First-principles data

* LaTiNO2 in I212121, +2% (001) biaxial strain: PBEsol volume 12 A^3/atom
* UFe4C4 in I4/m: LDA DOS within ~0.2 eV of E_F 1.157 states/eV per atom, spin polarization near the Fermi level 15.86 %, largest local magnetic moment (spin contribution) 0.665 μ_B
* CuCoSn4 in I422: PET-OMat-S (machine-learned potential) heat of formation 0.0 eV atom⁻¹
* TlGeSbBr6 in P312: SCAN+rVV10 calculated smallest direct gap 2.168 eV
* Sc2PSe in Pmmn, +1.5% biaxial strain in the (001) plane: HSE06 calculated bandgap energy 0.0 eV
* In2GaAlO4 in I-4: PBEsol volume 15 A^3/atom
* HfZrSi2C4 in P3m1, +4.5% biaxial strain in the (0001) plane: PBEsol median energy of optical excitations 3.902 eV, ΔE vs. the undeformed cell 47.17 meV per atom, average in-plane stress (σ_xx + σ_yy)/2 (tensile > 0) 12.03 GPa
* C28H12F4N4O2S2 in P-1: r²SCAN+D3(BJ) (remark: doubtful: two programs disagree under rVV10) harmonic average of the effective mass of holes over crystal directions 1.604 mₑ